{"formula": "amorphous ZrO₂ network", "case": "reaction Zr-O + CH3OH → Zr-OCH3 + H-O of one molecule with one Zr-O bond, low-product bond of 2.18 Å, the attacked Zr in 6-fold O coordination, the leaving O in 4-fold Zr coordination at 100°, 103° and 106° to the bond", "xc": "r2SCAN+rVV10", "remark": "not checked against measurements; a learned potential made the glass; other bonds change too; the search is unsure in glasses with a metal", "pre-reactive complex energy relative to the separated reactants (free molecule and empty glass) [eV]": 0.26}
{"formula": "hydroxylated m-HfO₂(001) slab with 7.6 bridge-bonded OH per nm² of surface", "case": "C atom (in C2H5Zn; bonded to 3 H and C) of the adsorbed product of the step O-H* + ZnEt2 → O-ZnEt* + C2H6, adsorbed at a surface density of 0.95 × 10¹⁴ per cm²", "xc": "r2SCAN+rVV10", "remark": "the product may have lower forms", "smallest bond length d(C–H) [angstrom]": 1.09, "C-H bond length (max) [angstrom]": 1.10, "C-C bond distance [angstrom]": 1.53, "Δz above the uppermost heavy atom of the adsorbate-free surface [angstrom]": 2.5}
{"formula": "reaction Ir(CH2CHCHCH2)(Cp)* → Ir(CH2CHCHCH2)* + (Cp)* on Ir(111) precovered with 7.4 O per nm²", "case": "slab cell with a surface area of 1.61 nm²", "xc": "harmonic transition-state theory on optB88-vdW//rev-vdW-DF2", "remark": "the same calculation in rev-vdW-DF2 missed its lab check on clean surfaces' barriers; any barrier to entering the layer is left out; DFT didn't follow the whole path; may be too fast, as any rise to the separated fragments isn't counted", "log₁₀ of the reaction probability per gas-surface collision at 300 °C, without blocking by the layer": -3.5}
{"formula": "F-43m BAs containing 5.7×10²⁰ cm⁻³ of Be_B defects (1.56% of B sites)", "case": "regularly spaced neutral dopants, constrained to the pristine r2SCAN cell, no SO coupling", "xc": "TASK on r2SCAN geometries", "remark": "the same calculation in HSE06 missed its lab check", "calculated shift in bandgap energy from the undoped to the doped crystal (host-like band edges) [eV]": -0.043}
{"formula": "As dangling bond (backed by one Al, one Ga and one In) with Se in place of the As near the interface of Al2O3 on As-terminated In0.5Ga0.5As(001)", "case": "0.8 Å deep in In₀.₅Ga₀.₅As, measured from interface 2, its As-terminated (001) bottom face adjoining Al₂O₃", "xc": "HISS", "remark": "one site in one model; shallow levels aren't counted", "q (E_VBM ≤ EF ≤ E_CBM, In₀.₅Ga₀.₅As) [e]": 0.00}
{"formula": "TiTaN2", "sg": "I41/amd", "case": "Pd migration by the vacancy mechanism, an ordered alloy, on N's site, paired with a vacancy of N", "xc": "RPBE on r2SCAN geometries", "remark": "not checked against measurements", "solute–vacancy binding energy (positive = attractive) [eV]": 0.38}
{"formula": "tin interstitial in amorphous Ru₄₆W₂₈N₂₆", "case": "atom relaxed after insertion at the largest voids, unweighted mean over sites", "xc": "r2SCAN meta-GGA", "remark": "a learned potential made the glass", "Bader partial charge of tin at the transition state of the lowest-activation-energy hop [e]": 0.55, "VB(Sn) at the TS of the lowest-Ea hop [Å3]": 17.8, "atomic magnetic moment of Sn at the saddle of the minimum-barrier hop [μ_B]": 0, "distance from Sn to its nearest atom at the easiest hop's saddle [angstrom]": 2.51}
{"formula": "gaseous SiBrI", "case": "name: bromoiodosilylene", "xc": "binary-encounter-Bethe (BEB) theory on G0W0 levels//ωB97X-D3(BJ)", "remark": "not checked against measurements", "incident electron energy at maximum ionization cross section [eV]": 54}
{"formula": "4H-SiC", "sg": "P6₃mc, no. 186", "case": "Mg-for-Si substitution complexed with a Ti-for-Si substitution, 4H polytype, charge -1, spin 1/2, on the quasi-cubic site of Si and the quasi-cubic site of Si, about C1 symmetry, nucleus: C with 3 Si at 1.81 to 1.82 Å and 1 Mg at 2.07 Å, 3.47 Å from the atom with the most spin", "xc": "r2SCAN on HSE06 geometries", "∫(ρ↑ − ρ↓) dV over the atom's Voronoi cell [electrons]": 0.039}
{"formula": "C₄H₆O₅(aq) ⇌ H⁺(aq) + C₄H₅O₅⁻(aq)", "case": "ligand, in any protonation state: L-malate", "xc": "ωB97M-V/SMD//B3LYP-D4 with 12 explicit outer waters plus a DLPNO-CCSD(T) correction found without them", "remark": "the method's mean absolute error on like measurements is 1.0 log units", "acid dissociation constant (pKa) at 25 °C": 6.0}
{"formula": "wurtzite GaN", "sg": "P6₃mc, no. 186", "case": "F-for-N substitution complexed with a P-for-N substitution, charge +1, spin 1/2, about C1 symmetry, nucleus: P with 4 Ga at 2.22 to 2.25 Å, part of the defect, 2.23 Å from the atom with the most spin", "xc": "PBEsol on HSE06 geometries", "remark": "this charge is never the stable one; the isotropic part lacks core polarization; in a test radical the isotropic part was over 25% off the all-electron value", "³¹P Fermi contact hyperfine constant [MHz]": 31.5, "axial hyperfine parameter b of phosphorus-31 (with A∥ = a + 2b) [MHz]": 10.6}
{"formula": "amorphous SiO₂ with an amorphous ZrO₂ overlayer", "case": "O atom (bonded to 2 Si at 1.70 to 1.73 Å and 1 Zr at 2.31 Å; 3.8 Å from the defect's centre; 0.2 Å into the amorphous ZrO2 from the interface) at an O vacancy (charge +2; 3.1 Å into the amorphous SiO2 from the interface) in a stack", "xc": "PBEsol ΔSCF on HSE06 geometries", "remark": "atoms' shifts narrowly missed their lab check; one small model of the interface", "oxygen 1s binding energy minus its average over the interior of the amorphous ZrO₂ lacking the defect [eV]": 2.46, "initial-state contribution to the O 1s core-level shift relative to the mean line position inside defect-free amorphous ZrO₂ [eV]": 1.40, "final-state contribution to the O 1s core-level shift relative to the mean line inside defect-free amorphous ZrO₂ [eV]": 1.06}
{"formula": "OH-terminated α-cristobalite SiO₂(101) with 4.9 single Si-OH groups per nm²", "case": "band of the bend of OH bonded to Si (mixed with the bend of CH bonded to two C and Hf; one mode per cell) at the reacting site after the step O-Hf(C5H5)2Cl* + H2O → O-Hf(C5H5)2(OH)* + HCl (earlier: HfCp2Cl2 binds at O-H and loses Cl as HCl), 1.6 nm² per periodic cell", "xc": "DFT (PBEsol)", "remark": "such values missed their lab check in r2SCAN+rVV10; another conformer than in r2SCAN+rVV10; the product may have lower forms", "band position (harmonic approximation) [1/cm]": 1146}
{"formula": "splitting of H₂* into 2 H* on Si-terminated tetragonal WSi₂(112) with O precoverage of 12.1 per nm²", "case": "slab cell with a surface area of 1.24 nm²", "xc": "optB88-vdW//rev-vdW-DF2", "remark": "the same calculation in rev-vdW-DF2 missed its lab check on clean surfaces' barriers; the surface itself rearranges; the layer rearranges into a higher form than its reference, and a lower one may exist; the barrier may be too high, as the path starts above the reactants' lowest state; may include a further rebuilding of the surface; the products may have a lower form, or attract", "reverse activation barrier from the separately adsorbed products [eV]": 0.92}
{"formula": "hydroxylated α-Al2O3(1-102), with 4.1 terminal OH and 4.1 bridging OH per nm²", "case": "O atom (bonded to C, and to Al of the surface; accepting an H bond from O) of intact adsorbed acetic acid, coverage 0.82 per nm²", "xc": "r2SCAN ΔSCF on r2SCAN+rVV10 geometries", "remark": "not checked against measurements; a bond of the surface opens", "O 1s XPS chemical shift referenced to the O atom bonded to C in the free AcOH molecule [eV]": -1.72, "initial-state component of the O 1s binding energy shift with respect to O bound to C in gaseous AcOH [eV]": -0.35, "final-state effect on the O 1s core-electron binding energy shift from O bonded to C in gaseous AcOH [eV]": -1.37}
{"formula": "hexagonal La₂O₃", "case": "Si-for-La substitution, overall spin moment 1 μB when the defect charge is 0, 0 μB when it is -1, metastable arrangement when it is -1", "xc": "DD-r2SCAN", "remark": "one charge is never the lowest (negative U); depends on the cell's size", "generalised configuration coordinate offset ΔQ between the 0 and -1 charge states [amu^½ Å]": 2.39, "ΔR_max between charge states 0 and -1 [angstrom]": 0.08}